| Compound | System | Functional | Remark | Result |
|---|---|---|---|---|
| scandium impurity on the Ti site at the 4H-SiC(0001)/Ti₃SiC₂(0001) interface | areal density 3.05 × 10¹⁴ cm⁻² | r2SCAN | the cell has a built-in field; an idealized interface; this method failed its lab check on Si and Ge | electron barrier 1.17 eV; hole barrier 1.43 eV |
| RuAl(110)/MoSi₂(101) interface | - | r²SCAN+rVV10 | this method failed its lab check | work of separation 3.95 J/m²; work of adhesion (at most twice the metal's surface energy) 3.95 J/m²; contact angle 63 degrees |
| amorphous La₀.₆Mg₀.₄O₁.₃ on top of 4H-SiC | - | dielectric-dependent PBE0 | a learned potential made the glass | calculated insulator gap 5.318 eV |
| AlInAs₂(112) [zincblende (110)]/CuAlTe₂(110) heterostructure, coincidence cell 2 | - | r²SCAN+rVV10 | not checked against measurements | valence offset (film less substrate) -0.48 eV; conduction offset (film less substrate) -0.91 eV |
| Re(101̄0)/ML SnO junction | - | r²SCAN+rVV10 | - | unrelaxed work of separation 1.821 J/m²; spacing 2.38 Å; work function of the contact 4.813 eV; change of vacuum level on adding the sheet -0.947 eV |
| Sr0.5Pb0.5HfO3/PbZrO3 on PbZrO3(001) | - | a dielectric-dependent hybrid + SOC | - | hole barrier from the first layer into the second -0.068 eV; calculated first layer's gap 4.355 eV; calculated second layer's gap 3.495 eV |
| Fm-3m ThSe(100) on Cmcm FeAl6(100) | - | r²SCAN+rVV10 | - | work of separation 1.52 J/m²; shortest distance across 2.63 Å; contact potential -1.36 eV |
| Zn(101̄0)/ML phosphorene junction | - | r²SCAN+rVV10 with HSE06 band edges | this method failed a lab check: a barrier's change between two contacts, against spectra | electron barrier 0.389 eV; hole barrier 1.128 eV |